[r2SCAN+rVV10+SOC] C3BrN in P2_1/m, no. 11, at 3 GPa: theoretical band gap = 3.2 eV
[HSE06] SrBePH in P3m1, no. 156, on the lattice of CaBePH: theoretical band gap = 1.9 eV